DFT results

trigonal Bi2MgO6 [P-31m, trigonal]
functional: r2SCAN+rVV10
G: 30 GPa
modulus of elasticity: 77 GPa

tetragonal V6TcRu [I4/mmm, tetragonal]
functional: r²SCAN
G: 103 GPa
modulus of elasticity: 271 GPa

NiW2O6 [P42/mnm]
functional: r²SCAN
G: 119 GPa
modulus of elasticity: 304 GPa

tetragonal CaYNiGa3 [I-4m2, tetragonal]
functional: r²SCAN
G: 38 GPa
modulus of elasticity: 96 GPa

Ni10Co5O16 [R-3m]
functional: r2SCAN+U
G: 98 GPa
modulus of elasticity: 252 GPa

La2HfO5 [Pnma]
functional: r²SCAN
G: 55 GPa
modulus of elasticity: 143 GPa

cubic BeAl2O4 [Fd-3m, cubic]
functional: r²SCAN
G: 167 GPa
modulus of elasticity: 402 GPa
measured: BeAl2O4 (chrysoberyl, Pnma): shear modulus 160 GPa (single crystal, 298 K, isotropic average); BeAl2O4 (Pnma): Young's modulus 446 GPa

cubic BiRhSe [P213, cubic]
functional: r2SCAN+rVV10
G: 64 GPa
modulus of elasticity: 163 GPa

Y3InS [Pnma]
functional: r2SCAN+rVV10
G: 41 GPa
modulus of elasticity: 102 GPa

orthorhombic Ru3GaAs2 [Pnma, orthorhombic]
functional: r2SCAN+rVV10
G: 92 GPa
modulus of elasticity: 240 GPa

Y2MgNSe2F [P-1]
functional: r²SCAN
G: 48 GPa
modulus of elasticity: 121 GPa

Ba6Mg20In3 [Imm2]
functional: r²SCAN
G: 22 GPa
modulus of elasticity: 53 GPa

hexagonal CaPd6Bi [P-6m2, hexagonal]
functional: r²SCAN
G: 36 GPa
modulus of elasticity: 99 GPa

trigonal Zr3Pb2C2 [P-3m1, trigonal]
functional: r²SCAN
G: 59 GPa
modulus of elasticity: 145 GPa

HfTiIr2Pt4 [I4/mmm]
functional: PBEsol
G: 148 GPa
modulus of elasticity: 378 GPa

Ti2NF2 [P-3m1]
functional: r²SCAN
G: 42 GPa
modulus of elasticity: 103 GPa

rhombohedral Ti4C3N [R-3m, rhombohedral]
functional: LDA
G: 219 GPa
modulus of elasticity: 526 GPa

A-type Tm2SiO5
functional: r²SCAN
G: 51 GPa
modulus of elasticity: 134 GPa

Y2O2(O2) [C2/m]
functional: r2SCAN+rVV10
G: 45 GPa
modulus of elasticity: 123 GPa

monoclinic Cs3BiO [Cm, monoclinic]
functional: r2SCAN+rVV10
G: 6 GPa
modulus of elasticity: 16 GPa

trigonal Hf3TaSn2B6 [P3m1, trigonal]
functional: r²SCAN
G: 129 GPa
modulus of elasticity: 310 GPa

triclinic Al16O23 [P1, triclinic]
functional: r2SCAN+rVV10
G: 134 GPa
modulus of elasticity: 336 GPa

monoclinic LiNi2AlO6 [C2/m, monoclinic]
functional: r2SCAN+U+rVV10
G: 55 GPa
modulus of elasticity: 138 GPa

hP12-WB2 [P63/mmc, hexagonal]
functional: r²SCAN
G: 238 GPa
modulus of elasticity: 578 GPa

tetragonal ZnSi7P2 [I-4m2, tetragonal]
functional: r²SCAN
G: 64 GPa
modulus of elasticity: 156 GPa

tetragonal LiSm2Ni2 [P4/mbm, tetragonal]
functional: PBEsol
G: 24 GPa
modulus of elasticity: 64 GPa

rhombohedral Sc5Ti4N7 [R-3m, rhombohedral]
functional: r²SCAN
G: 122 GPa
modulus of elasticity: 303 GPa

hexagonal Ba3VSe5 [P63/mcm, hexagonal]
functional: r2SCAN+rVV10
G: 24 GPa
modulus of elasticity: 60 GPa

tetragonal Ca3Ga2Te2O12 [I41/acd, tetragonal]
functional: r²SCAN
G: 58 GPa
modulus of elasticity: 145 GPa

trigonal Sc5Zr5N4 [P-3m1, trigonal]
functional: r²SCAN
G: 63 GPa
modulus of elasticity: 161 GPa

ErScBi2 [P-3m1]
functional: r2SCAN+rVV10
G: 39 GPa
modulus of elasticity: 97 GPa

monoclinic Ga12SbAs2P9 [Cm, monoclinic]
functional: r2SCAN+rVV10
G: 53 GPa